Computed values

Mn2VGe [F-43m] | r²SCAN | shear modulus of elasticity: 32 GPa | modulus of elasticity in tension: 88 GPa
MgCd2Te3 [Cc] | HSE06 | theoretical VBM–CBM gap: 2.13 eV